Computed values

a Si dangling bond (backed by three N) with added H near the interface of SiO2 on Si3N4 (6.8 Å into the amorphous Si3N4 from interface 1) was studied in r2SCAN meta-GGA (remark: one site in one model; this method missed its lab check), where its Si-H bond length (charge state 0) equals 1.459 Å, its harmonic Si-H stretch wavenumber (charge state 0) equals 2328 cm-1, its anharmonic Si-H stretch wavenumber (charge state 0) equals 2257 cm-1, its harmonic Si-D stretch wavenumber (charge state 0) equals 1675 cm-1 and its anharmonic Si-D stretch wavenumber (charge state 0) equals 1638 cm-1.
Within r2SCAN meta-GGA, an O vacancy complexed with added hydrogen near the interface of a Si4O5N2 film with its Si(001) substrate (within non-crystalline Si4O5N2, 0.3 Å from interface no. 1) (remark: one site in one model; this method missed its lab check) is found to have a Si-H bond length (charge state +1) of 1.505 Å, a harmonic Si-H stretch wavenumber (charge state +1) of 2087 cm-1, an anharmonic Si-H stretch wavenumber (charge state +1) of 2013 cm-1, a harmonic Si-D stretch wavenumber (charge state +1) of 1501 cm-1 and an anharmonic Si-D stretch wavenumber (charge state +1) of 1463 cm-1.